Simulation summary

Ir3Nb [P63/mmc]
functional: MVS
density of electronic states g(E) within roughly 0.4 eV on either side of the Fermi level: 0.373 states/eV per atom

CuRu2Hf [P4/mmm]
functional: WC
density of electronic states g(E) within roughly 0.4 eV on either side of the Fermi level: 1.068 states/eV per atom

PbSnBa2O6 [P4/mmm], periodic 2/2 multilayer
functional: GGA-PBEsol
density of electronic states g(E) within roughly 0.4 eV on either side of the Fermi level: 0.335 states/eV per atom

VHfSe2S2 [P-3m1], periodic 2/2 multilayer
functional: LDA
density of electronic states g(E) within roughly 0.4 eV on either side of the Fermi level: 0.562 states/eV per atom
spin polarization near EF: 65.44 %
highest spin magnetic moment among all atomic sites: 1.100 Bohr magnetons

RhMn3Ti2Zr2 [P4mm], periodic 2/2 multilayer
functional: LDA
density of electronic states g(E) within roughly 0.4 eV on either side of the Fermi level: 1.127 states/eV per atom
spin polarization near EF: -31.06 %

RhCoCr4 [F-43m], periodic 1/1 multilayer
functional: TM
density of electronic states g(E) within roughly 0.4 eV on either side of the Fermi level: 0.972 states/eV per atom

GaIn3PtPd [Cmme], periodic 1/1 multilayer
functional: mBEEF
remark: doubtful
density of electronic states g(E) within roughly 0.4 eV on either side of the Fermi level: 0.340 states/eV per atom

Cu4AgCoTa2 [P21/m], periodic 2/2 multilayer
functional: GGA-PBEsol
density of electronic states g(E) within roughly 0.4 eV on either side of the Fermi level: 0.526 states/eV per atom

Ga3Al3Pt2Co4 [Pmmm], periodic 1/1 multilayer
functional: GGA-PBEsol
density of electronic states g(E) within roughly 0.4 eV on either side of the Fermi level: 0.411 states/eV per atom
isotropic shear modulus μ (Hill approximation): 87.55 GPa
Hill-averaged Young's modulus: 229.2 GPa
νH: 0.309
speed of sound (longitudinal, polycrystalline): 5.567 km/s
transverse wave speed cT in a polycrystalline solid: 2.926 km/s

Pd4W [I4/m]
functional: r²SCAN
density of electronic states g(E) within roughly 0.4 eV on either side of the Fermi level: 0.651 states/eV per atom

Sc4RuCo [I422]
functional: rVV10
density of electronic states g(E) within roughly 0.4 eV on either side of the Fermi level: 1.044 states/eV per atom

VHfTe4 [P-3m1], periodic 2/2 multilayer
functional: rVV10
density of electronic states g(E) within roughly 0.4 eV on either side of the Fermi level: 0.615 states/eV per atom
spin polarization near EF: 56.53 %
isotropic shear modulus μ (Hill approximation): 15.22 GPa
Hill-averaged Young's modulus: 39.66 GPa
stiffness matrix element C11: 61.40 GPa
stiffness matrix element C12: 32.37 GPa

AgCoWTi [Pm]
functional: BEEF-vdW
density of electronic states g(E) within roughly 0.4 eV on either side of the Fermi level: 0.768 states/eV per atom

TaNbN2 [Pmm2], 1 + 1 superlattice
functional: GGA-PBEsol
density of electronic states g(E) within roughly 0.4 eV on either side of the Fermi level: 0.141 states/eV per atom

Rh2SrB2 [Fddd]
functional: OFR2
density of electronic states g(E) within roughly 0.4 eV on either side of the Fermi level: 0.242 states/eV per atom

Sn [P6/mmm]
functional: HSE
density of electronic states g(E) within roughly 0.4 eV on either side of the Fermi level: 0.419 states/eV per atom

AgCu2I4 [P-42m]
functional: LDA
density of electronic states g(E) within roughly 0.4 eV on either side of the Fermi level: 0.776 states/eV per atom

full-Heusler Fe2MnSi
functional: PBEsol+SOC
density of electronic states g(E) within roughly 0.4 eV on either side of the Fermi level: 0.823 states/eV per atom
highest spin magnetic moment among all atomic sites: 2.428 Bohr magnetons
magnitude of the largest atomic orbital magnetic moment: 0.014 Bohr magnetons

Hf3Zr3Pt4Ni2 [P-1], 2 + 2 superlattice
functional: r²SCAN
density of electronic states g(E) within roughly 0.4 eV on either side of the Fermi level: 0.663 states/eV per atom

VNbZr2C2N2 [Pmm2], periodic 1/1 multilayer
functional: GGA-PBEsol
density of electronic states g(E) within roughly 0.4 eV on either side of the Fermi level: 0.399 states/eV per atom
frequency of the highest optical mode at Γ in the computed cell: 725.8 cm⁻¹

Nb4ZrHfN2 [P4mm], periodic 1/1 multilayer
functional: HSE
density of electronic states g(E) within roughly 0.4 eV on either side of the Fermi level: 0.578 states/eV per atom

Co6AlGa [P4/nmm], 2 + 2 superlattice
functional: LDA
density of electronic states g(E) within roughly 0.4 eV on either side of the Fermi level: 1.451 states/eV per atom
spin polarization near EF: -47.03 %
highest spin magnetic moment among all atomic sites: 1.438 Bohr magnetons

orthorhombic RuB2
functional: rVV10
density of electronic states g(E) within roughly 0.4 eV on either side of the Fermi level: 0.275 states/eV per atom

IrGe [Pnma]
functional: MVS
density of electronic states g(E) within roughly 0.4 eV on either side of the Fermi level: 0.456 states/eV per atom

AgPtIr2W2Mo2 [Pm], periodic 2/2 multilayer
functional: r²SCAN
density of electronic states g(E) within roughly 0.4 eV on either side of the Fermi level: 0.550 states/eV per atom

Ti4CO2N [P4/mmm], periodic 2/2 multilayer
functional: LAK
density of electronic states g(E) within roughly 0.4 eV on either side of the Fermi level: 0.498 states/eV per atom

TaAu4Ag [P4/mmm]
functional: r²SCAN
density of electronic states g(E) within roughly 0.4 eV on either side of the Fermi level: 0.412 states/eV per atom

Ni2PtMn [I-4m2]
functional: r²SCAN
remark: not the ground state
density of electronic states g(E) within roughly 0.4 eV on either side of the Fermi level: 0.871 states/eV per atom
spin polarization near EF: -54.38 %
highest spin magnetic moment among all atomic sites: 3.796 Bohr magnetons

TiZrLa2SiGe [P2221], periodic 1/1 multilayer
functional: rSCAN
density of electronic states g(E) within roughly 0.4 eV on either side of the Fermi level: 1.148 states/eV per atom

Ir3Au2 [R-3m]
functional: r²SCAN
density of electronic states g(E) within roughly 0.4 eV on either side of the Fermi level: 0.973 states/eV per atom

Ag2AuSn [P3m1]
functional: PBEsol+D3(BJ)
density of electronic states g(E) within roughly 0.4 eV on either side of the Fermi level: 0.322 states/eV per atom

Bi4Co2YLa [P4/nmm], periodic 2/2 multilayer
functional: EV93
density of electronic states g(E) within roughly 0.4 eV on either side of the Fermi level: 0.593 states/eV per atom
spin polarization near EF: -10.42 %
highest spin magnetic moment among all atomic sites: 1.019 Bohr magnetons